Simulation summary

HoSCl (Pmmn), +1.5% uniaxial strain along [001], other dimensions held by rev-vdW-DF2 (remark: doubtful) → strain energy Es 0.143 meV per atom
hafnium titanium iridium oxide (Hf₂TiIrO₈) (C2/m, No. 12), -4.5% biaxial strain in the (001) plane by MACE-MPA-0 (machine-learned potential) → atomic volume 11.5 Å^3/atom
CsRbK₂Pt₂Te₄ (C2, No. 5), +0.5% biaxial strain in the (010) plane by PBEsol → computed lowest direct band-gap energy E_dir 1.226 eV
Sn₄GeSiC₂ (Pm, No. 6), +4.5% uniaxial strain along [100] by PBEsol → atomic volume 22.4 Å^3/atom